DFT results

compound, symmetry, system, functional, remark, average inverse phonon lifetime due to defects at 2 THz [ns⁻¹], average inverse phonon lifetime due to defects at 3 THz [ns⁻¹], average inverse phonon lifetime due to defects at 4 THz [ns⁻¹], average inverse phonon lifetime due to defects at 6 THz [ns⁻¹], average inverse phonon lifetime due to defects at 8 THz [ns⁻¹], average inverse phonon lifetime due to defects at 12 THz [ns⁻¹]
4H-silicon carbide, "P6₃mc, #186", "substitutional Sn impurity at the C site (Sn_C), 4H polytype, carbon h site, +1 charge state with 1 unpaired spin, defect density 1e20 cm⁻³, without electron-phonon scattering", PBEsol (partly with r2SCAN force constants) + T-matrix and Boltzmann transport, "the same calculation in r2SCAN missed its lab check on dopants that give free carriers; the defect's scattering is probably a little low; leaves out scattering by the defect's spin or reorientation; rough, as its electronic state depends on the k-points; sensitive to a small gap between the defect's levels", 4.0, 210, 280, 130, 180, 140